CaAg4Zn (Pmma, #51) by r2SCAN => occupation n_4d per Ag atom 9.9, normalized first moment of the occupied Ag 4d projected density of states about EF -5.00 eV, occupation n_3d per Zn atom 10, normalized first moment of the occupied Zn 3d projected density of states about EF -7.89 eV
Tl3Se2F (C2/c, #15) by r2SCAN+rVV10 => occupation n_2p per F atom 5.6, DOS-weighted average of E − E_VBM over occupied F 2p states -4.25 eV
NiRhTaO6 (P42nm) by r2SCAN+U => occupation n_3d per Ni atom 8.1, DOS-weighted average of E − E_VBM over occupied Ni 3d states -2.82 eV, occupation n_4d per Rh atom 6.7, DOS-weighted average of E − E_VBM over occupied Rh 4d states -3.85 eV, occupation n_5d per Ta atom 2.3, DOS-weighted average of E − E_VBM over occupied Ta 5d states -4.38 eV
Au14SbAs (Amm2, #38) by r2SCAN => occupation n_4s per As atom 1.9, normalized first moment of the occupied As 4s projected density of states about EF -10.84 eV, occupation n_4p per As atom 3.5, normalized first moment of the occupied As 4p projected density of states about EF -4.09 eV
LiAcPuTe3 (P21/m, #11) by r2SCAN+rVV10 => occupation n_6d per Ac atom 2.0, occupation n_5f per Ac atom 0.4, DOS-weighted average of E − E_VBM over occupied Ac 5f states -4.00 eV, occupation n_6d per Pu atom 2.0, occupation n_5f per Pu atom 5.7, DOS-weighted average of E − E_VBM over occupied Pu 5f states -0.55 eV
C7H8O2 (P21/c) by r2SCAN+rVV10 => occupation n_2p per C atom 2.7, DOS-weighted average of E − E_VBM over occupied C 2p states -4.19 eV, occupation n_1s per H atom 0.7, DOS-weighted average of E − E_VBM over occupied H 1s states -5.24 eV, occupation n_2p per O atom 4.4, DOS-weighted average of E − E_VBM over occupied O 2p states -3.32 eV
AuAs4 (P21/c, #14) by r2SCAN => occupation n_5d per Au atom 9.5, normalized first moment of the occupied Au 5d projected density of states about EF -4.80 eV, occupation n_4s per As atom 1.8, normalized first moment of the occupied As 4s projected density of states about EF -11.24 eV, occupation n_4p per As atom 3.3, normalized first moment of the occupied As 4p projected density of states about EF -4.06 eV
Ti2IrGa (F-43m, #216) by r2SCAN => occupation n_3d per Ti atom 2.9, normalized first moment of the occupied Ti 3d projected density of states about EF -1.84 eV, occupation n_5d per Ir atom 8.0, normalized first moment of the occupied Ir 5d projected density of states about EF -3.27 eV, occupation n_4s per Ga atom 1.2, normalized first moment of the occupied Ga 4s projected density of states about EF -7.52 eV
Tl2SmP2S7 (C2/c, #15) by r2SCAN+rVV10 => occupation n_6s per Tl atom 2.0, DOS-weighted average of E − E_VBM over occupied Tl 6s states -3.75 eV, occupation n_6p per Tl atom 0.8, occupation n_5d per Sm atom 1.8, occupation n_3p per P atom 2.9, occupation n_3p per S atom 4.5
C2H8N4O6Zn (P-1, #2) by r2SCAN+rVV10 => occupation n_3d per Zn atom 10, DOS-weighted average of E − E_VBM over occupied Zn 3d states -3.37 eV, occupation n_2p per C atom 2.2, DOS-weighted average of E − E_VBM over occupied C 2p states -5.80 eV, occupation n_2p per O atom 5.0, DOS-weighted average of E − E_VBM over occupied O 2p states -3.29 eV
Sc2RuPdGa4 (Amm2) by r2SCAN => occupation n_3d per Sc atom 1.7, normalized first moment of the occupied Sc 3d projected density of states about EF -1.98 eV, occupation n_4d per Ru atom 7.5, normalized first moment of the occupied Ru 4d projected density of states about EF -2.04 eV, occupation n_4d per Pd atom 9.2, normalized first moment of the occupied Pd 4d projected density of states about EF -3.85 eV
Y3NTe3 (P21/c, #14) by r2SCAN+rVV10 => occupation n_5p per Te atom 4.7, DOS-weighted average of E − E_VBM over occupied Te 5p states -2.13 eV
Ca2CuRhN2 (Pmmm) by r2SCAN => occupation n_3d per Cu atom 9.5, normalized first moment of the occupied Cu 3d projected density of states about EF -2.95 eV, occupation n_4d per Rh atom 8.0, normalized first moment of the occupied Rh 4d projected density of states about EF -2.49 eV, occupation n_2p per N atom 4.5, normalized first moment of the occupied N 2p projected density of states about EF -3.68 eV
RaCa6O(PO4)4 (R-3m, #166) by r2SCAN => occupation n_3p per P atom 1.0, DOS-weighted average of E − E_VBM over occupied P 3p states -5.57 eV, occupation n_2p per O atom 5.2, DOS-weighted average of E − E_VBM over occupied O 2p states -3.16 eV
Ca2Ni4GeSb3 (P-4m2, #115) by r2SCAN => occupation n_3d per Ni atom 9.0, normalized first moment of the occupied Ni 3d projected density of states about EF -1.93 eV, occupation n_4s per Ge atom 1.6, normalized first moment of the occupied Ge 4s projected density of states about EF -8.64 eV, occupation n_4p per Ge atom 3.2, normalized first moment of the occupied Ge 4p projected density of states about EF -3.43 eV
Sc3RhCu (Cmcm) by r2SCAN => occupation n_3d per Sc atom 1.8, normalized first moment of the occupied Sc 3d projected density of states about EF -1.85 eV, occupation n_4d per Rh atom 8.4, normalized first moment of the occupied Rh 4d projected density of states about EF -2.90 eV, occupation n_3d per Cu atom 9.7, normalized first moment of the occupied Cu 3d projected density of states about EF -3.41 eV
BaAu2As2 (C2/m, #12) by r2SCAN => occupation n_4p per As atom 4.0, normalized first moment of the occupied As 4p projected density of states about EF -3.10 eV
La3SiBr3 (I4132, #214) by r2SCAN+rVV10 => occupation n_4p per Br atom 5.3, normalized first moment of the occupied Br 4p projected density of states about EF -5.48 eV
La4SnTe2Se (P2/m, #10) by r2SCAN+rVV10 => occupation n_4p per Se atom 4.5, normalized first moment of the occupied Se 4p projected density of states about EF -4.26 eV
HfZr2Ni4Bi4 (I-42m, #121) by r2SCAN => occupation n_6s per Bi atom 1.7, DOS-weighted average of E − E_VBM over occupied Bi 6s states -11.25 eV, occupation n_6p per Bi atom 3.7, DOS-weighted average of E − E_VBM over occupied Bi 6p states -3.00 eV
HfZrTiNi2Pd2As4 (Pm, #6) by r2SCAN => occupation n_3d per Ni atom 8.9, normalized first moment of the occupied Ni 3d projected density of states about EF -2.26 eV, occupation n_4d per Pd atom 9.2, normalized first moment of the occupied Pd 4d projected density of states about EF -3.75 eV, occupation n_4s per As atom 1.6, normalized first moment of the occupied As 4s projected density of states about EF -12.13 eV
YZr5Si5O20(PO4) (C222, #21) by r2SCAN => occupation n_3p per P atom 1.0, DOS-weighted average of E − E_VBM over occupied P 3p states -5.56 eV, occupation n_2p per O atom 5.0, DOS-weighted average of E − E_VBM over occupied O 2p states -2.63 eV
K3Pb2NpS6 (C2/m, #12) by r2SCAN+rVV10 => occupation n_3p per K atom 6.0, DOS-weighted average of E − E_VBM over occupied K 3p states -13.28 eV, occupation n_6s per Pb atom 1.9, DOS-weighted average of E − E_VBM over occupied Pb 6s states -6.44 eV, occupation n_6p per Pb atom 1.5, occupation n_6d per Np atom 2.5
K6TcP4 (P63mc, #186) by r2SCAN+rVV10 => occupation n_3p per K atom 6.0, normalized first moment of the occupied K 3p projected density of states about EF -15.10 eV, occupation n_4d per Tc atom 6.0, normalized first moment of the occupied Tc 4d projected density of states about EF -3.52 eV, occupation n_3p per P atom 4.2, normalized first moment of the occupied P 3p projected density of states about EF -2.20 eV
TlCeP2S6 (P21/c, #14) by r2SCAN => occupation n_3p per P atom 2.9, occupation n_3p per S atom 4.5, DOS-weighted average of E − E_VBM over occupied S 3p states -3.03 eV
La8CoIrPd2 (P2/m, #10) by r2SCAN => occupation n_5d per La atom 2.2, normalized first moment of the occupied La 5d projected density of states about EF -1.65 eV, occupation n_4f per La atom 0.2, normalized first moment of the occupied La 4f projected density of states about EF -1.90 eV, occupation n_3d per Co atom 7.9, normalized first moment of the occupied Co 3d projected density of states about EF -1.78 eV
Ba2BiInO6 (Fm-3m, #225) by r2SCAN => occupation n_5p per Ba atom 5.9, DOS-weighted average of E − E_VBM over occupied Ba 5p states -10.48 eV, occupation n_6s per Bi atom 0.9, DOS-weighted average of E − E_VBM over occupied Bi 6s states -8.50 eV, occupation n_6p per Bi atom 1.1, DOS-weighted average of E − E_VBM over occupied Bi 6p states -3.82 eV
MnNi9Cu2 (P4/mmm, #123) by r2SCAN => occupation n_3d per Mn atom 5.7, normalized first moment of the occupied Mn 3d projected density of states about EF -2.62 eV, occupation n_3d per Ni atom 8.8, normalized first moment of the occupied Ni 3d projected density of states about EF -2.03 eV, occupation n_3d per Cu atom 9.7, normalized first moment of the occupied Cu 3d projected density of states about EF -3.11 eV
Tl3Pu2HfS6 (C2/m, #12) by r2SCAN+rVV10 => occupation n_6s per Tl atom 1.8, normalized first moment of the occupied Tl 6s projected density of states about EF -5.99 eV, occupation n_6p per Tl atom 0.9, occupation n_6d per Pu atom 1.9, occupation n_5f per Pu atom 5.5, normalized first moment of the occupied Pu 5f projected density of states about EF -0.93 eV
Ag2CdGaF8 (P2/m, #10) by r2SCAN => occupation n_4d per Ag atom 9.6, DOS-weighted average of E − E_VBM over occupied Ag 4d states -1.71 eV, occupation n_4d per Cd atom 10, DOS-weighted average of E − E_VBM over occupied Cd 4d states -6.69 eV, occupation n_4s per Ga atom 0.4, DOS-weighted average of E − E_VBM over occupied Ga 4s states -7.11 eV
Bi2O3 (Pbcn, #60) by r2SCAN => occupation n_6s per Bi atom 1.7, DOS-weighted average of E − E_VBM over occupied Bi 6s states -8.37 eV, occupation n_6p per Bi atom 1.5, DOS-weighted average of E − E_VBM over occupied Bi 6p states -3.31 eV, occupation n_2p per O atom 5.0, DOS-weighted average of E − E_VBM over occupied O 2p states -2.41 eV
NbV3Ga2 (C2/m, #12) by r2SCAN => occupation n_4d per Nb atom 4.4, normalized first moment of the occupied Nb 4d projected density of states about EF -2.08 eV, occupation n_3d per V atom 3.9, normalized first moment of the occupied V 3d projected density of states about EF -1.45 eV, occupation n_4s per Ga atom 1.1, normalized first moment of the occupied Ga 4s projected density of states about EF -7.13 eV